DFT results

Calculations on GaHO2 (P1) (with the lattice vectors of HFeO2) with r²SCAN+rVV10 yield a mean nearest-neighbour (NN) spacing of 1.469 Å and a ⟨d_NN⟩ (Ga site, 6-fold coordination) of 2.002 Å.
Calculations on B5P3AsSb (R3m) (+1.8% shear strain between [1-100] and [0001]) with DFT (r2SCAN) yield a mean nearest-neighbour (NN) spacing of 1.997 Å, a min. P–1NN distance of 1.920 Å and a maximum first-shell P–neighbour separation r_max of 2.045 Å.
Calculations on CaSe2SnSr2Te2 (P2/m) (sheared by +3.6% between the [001] and [010] axes) with DFT (r2SCAN) yield a mean nearest-neighbour (NN) spacing of 3.129 Å, a min. Sn–1NN distance of 3.123 Å and a maximum first-shell Sn–neighbour separation r_max of 3.197 Å.
Calculations on CuInY (P63/mmc) (with the lattice vectors of ScCuIn) with DFT-PBEsol yield a mean nearest-neighbour (NN) spacing of 2.733 Å and a ⟨d_NN⟩ (Y site, 14-fold coordination) of 3.040 Å.